With PBEsol, we obtain for Ta₂BC (space group No. 63) a G-modulus of 183 GPa and a Young's modulus of 457 GPa.
With r2SCAN, we obtain for Zr4CN3 (space group R-3m) a G-modulus of 167 GPa and a Young's modulus of 410 GPa.
Calculations on SrZnBi₂ (space group No. 139) with r²SCAN+rVV10 yield a G-modulus of 22 GPa and a Young's modulus of 56 GPa.
Calculations on MgHfBr₆ (space group No. 146) with r²SCAN+U yield a G-modulus of 6 GPa and a Young's modulus of 16 GPa.